Computed values

Compound, Space group, Case, Theory, Remark, Result
TiRu6Si5, C2/m, "neutral Si vacancy (site 1 of 3), 36-atom cell", GGA-PBEsol, -, N(E) within ~0.4 eV of EF 0.234 states/eV per atom
aluminum silicide Al₅Si, "P31m, #157", "Ge substituting for Si, 1 in 12", HSEsol, -, N(E) within ~0.4 eV of EF 0.377 states/eV per atom
L10 NiFe, -, "Re substituting for Ni, 1 in 16", r2SCAN+rVV10, doubtful, N(E) within ~0.4 eV of EF 0.647 states/eV per atom; spin polarisation of the electronic states near the Fermi level -45.91 %; net spin magnetic moment per cell 53.39 μB; maximum local spin moment 2.926 μB
BaSrCaFeO₆, "F4̄3m, #216", -, GGA-PBEsol, -, N(E) within ~0.4 eV of EF 0.520 states/eV per atom; spin polarisation of the electronic states near the Fermi level -38.44 %; maximum local spin moment 2.205 μB
intermetallic NbMo₅PtAg, "Pmm2, #25", -, HSE, -, N(E) within ~0.4 eV of EF 0.762 states/eV per atom
VCrIrSi, F-43m, -, r²SCAN, -, N(E) within ~0.4 eV of EF 0.395 states/eV per atom
iron cobalt nickel boride FeCoNiB₃, "Cm, #8", -, r²SCAN, -, N(E) within ~0.4 eV of EF 0.398 states/eV per atom; spin polarisation of the electronic states near the Fermi level -6.03 %; maximum local spin moment 1.645 μB
Y8C4Bi, C2/m, "neutral Y interstitial, 26-atom cell", DFT-LDA, -, N(E) within ~0.4 eV of EF 0.786 states/eV per atom